According to DFT (PBE), Sb(Ni) (site 1 of 2) in Ni2ZrTiO6 in R3 (1 in 8) has a total magnetic moment per cell of 13 μ_B and a largest atomic spin magnetic moment of 1.522 μ_B.

According to optB88-vdW, In(Ti) (site 1 of 2) in NbTi3O8 in Cmmm (1 in 6) (remark: doubtful) has a D(E) averaged from about 0.4 eV below to about 0.4 eV above EF of 0.219 states/eV per atom.

At the DFT (PBE) level, Au(Ru) (next to 12 Ru) in Ru3Rh in P-6m2 (under -0.5% of biaxial strain in the (0001) plane, 3.7% Au) shows an a-axis lattice constant of 2.709 Å, a unit-cell parameter c of 8.692 Å, a doped-site bond distance d_avg, averaged over the 12 nearest neighbours of 2.723 Å and a volume change per atom of 0.437 %.

According to DFT (PBEsol), AlB2-type zirconium boride has a D(E) averaged from about 0.2 eV below to about 0.2 eV above EF of 0.105 states/eV per atom.